DFT results

Q: What does r2SCAN ΔSCF on r2SCAN+rVV10 geometries give for a surface Zn atom (bonded to 4 O; 1.3 Å below the adsorbate-free surface's top heavy atom; Zn-O 1.95 to 2.11 Å; one of 2 alike) beside the adsorbed product of the step O-H* + O-GaMe2* → (O)2GaMe* + CH4 (earlier: GaMe3 binds at O-H and loses Me as CH4) on (0001)-oriented wurtzite-phase ZnO, surface-hydroxylated to 5.6 bridging OH groups/nm² (coverage = 0.92/nm2) (remark: its lab check passed, but had no case like this; the slab has an unscreened polarization field; the slab's own field lowers the top's lines by roughly 0.2 eV against the substrate's; the product may have lower forms)?
A: The core-level Zn 2p3/2 binding-energy shift (relative to the substrate's own line) is 0.58 eV and the initial-state part of the Zn 2p3/2 shift (relative to the substrate's own line) is 0.38 eV.